DD-RSH-CAM run on zinc-blende GeSi, substitutional O on the Ge site (remark: a further charge may be stable) finished: max. stable charge state q = 0.00 e, lowest thermodynamically stable charge state = -1 e
hybrid DFT (HSE06) run on In3AlAs4 (P-43m), interstitial C, an ordered alloy (remark: a charge may not be stable; a lower state may be missing; this method missed its lab check) finished: max. stable charge state q = 2 e
DD-RSH-CAM run on rhombohedral antimony telluride, substitutional C on the Sb site (remark: a charge may not be stable; this method missed its lab check) finished: max. stable charge state q = 1 e
hybrid DFT (HSE06) run on cubic diamond (carbon), substitutional Ru finished: max. stable charge state q = 1 e, lowest thermodynamically stable charge state = -1 e
r2SCAN with HSE06 band edges run on tetragonal perovskite lead titanate, substitutional H on the O site, on the 1b site with 1 Ti neighbours at a mean 1.76 Å (remark: a further charge may be stable; this method missed its lab check) finished: max. stable charge state q = 1 e, lowest thermodynamically stable charge state = 0.00 e
hybrid DFT (HSE06) run on HZO (P-1), interstitial Si, an ordered alloy (remark: a further charge may be stable; a lower state may be missing; this method missed its lab check) finished: max. stable charge state q = 4 e, lowest thermodynamically stable charge state = 0.00 e
DD-RSH-CAM run on zinc-blende boron phosphide (F-43m), interstitial Cl (remark: a lower state may be missing; this method missed its lab check) finished: max. stable charge state q = 1 e
r2SCAN with HSE06 band edges run on baddeleyite (zirconia), interstitial C (remark: a further charge may be stable; a lower state may be missing) finished: max. stable charge state q = 4 e, lowest thermodynamically stable charge state = 0.00 e
hybrid DFT (HSE06) run on monolayer phosphorene (free-standing) containing Sn_P finished: upper limit of the stable charge-state range = 0.00 e, minimum stable charge state = -1 e
r2SCAN+rVV10 with HSE06 band edges run on cubic aluminum antimonide, interstitial B (remark: a lower state may be missing; the guest may have taken a host atom's site) finished: max. stable charge state q = 1 e
DD-RSH-CAM run on 3C-silicon carbide (F-43m), substitutional W on the C site (remark: a charge may not be stable; a further charge may be stable) finished: max. stable charge state q = 4 e
hybrid DFT (HSE06) run on ScAl7N8 (Cm), interstitial Na, an ordered alloy (remark: a lower state may be missing; the carriers may be the host's own; a further charge may be stable; this method missed its lab check) finished: max. stable charge state q = 1 e, lowest thermodynamically stable charge state = 0.00 e
hybrid DFT (HSE06) run on rhombohedral molybdenum disulfide, substitutional Ti on the Mo site (remark: a further charge may be stable; this method missed its lab check) finished: max. stable charge state q = 0.00 e, lowest thermodynamically stable charge state = -2 e
DD-RSH-CAM run on zinc-blende InP (F-43m), interstitial Mo (remark: a lower state may be missing; a charge may not be stable; a further charge may be stable; this method missed its lab check) finished: max. stable charge state q = 3 e
hybrid DFT (HSE06) run on corundum-type gallium oxide, substitutional Y on the Ga site (remark: the carriers may be the host's own; a charge may not be stable; a further charge may be stable) finished: max. stable charge state q = 2 e
hybrid DFT (HSE06) run on hawleyite (cadmium sulfide), substitutional Cl on the S site (remark: this method missed its lab check) finished: max. stable charge state q = 1 e, lowest thermodynamically stable charge state = 0.00 e
r2SCAN with HSE06 band edges run on boron nitride (F-43m), interstitial Cr (remark: a lower state may be missing) finished: max. stable charge state q = 3 e, lowest thermodynamically stable charge state = 0.00 e
hybrid DFT (HSE06) run on zinc-blende gallium phosphide, interstitial O (remark: a further charge may be stable; a charge may not be stable; a lower state may be missing; this method missed its lab check) finished: max. stable charge state q = 0.00 e, lowest thermodynamically stable charge state = -2 e
hybrid DFT (HSE06) run on wurtzite GaN (P63mc), Rh on Ga's site finished: max. stable charge state q = 2 e, lowest thermodynamically stable charge state = -1 e
r2SCAN with HSE06 band edges run on rutile germanium dioxide, interstitial C (remark: a further charge may be stable; a lower state may be missing) finished: max. stable charge state q = 4 e, lowest thermodynamically stable charge state = 0.00 e
hybrid DFT (HSE06) run on ferroelectric lithium niobate, substitutional P on the O site (remark: a further charge may be stable; not checked against measurements) finished: max. stable charge state q = 5 e, lowest thermodynamically stable charge state = -1 e
r2SCAN with HSE06 band edges run on diamond cubic Si (Fd-3m), Mo on Si's site (remark: a charge may not be stable; a further charge may be stable) finished: max. stable charge state q = 0.00 e, lowest thermodynamically stable charge state = -1 e
DD-RSH-CAM run on cristobalite-like GeSe2 (I-42d), C on Ge's site (remark: a further charge may be stable) finished: max. stable charge state q = 0.00 e
hybrid DFT (HSE06) run on 2H-tungsten disulfide (P6_3/mmc), substitutional As on the W site (remark: a further charge may be stable; this method missed its lab check) finished: max. stable charge state q = 0.00 e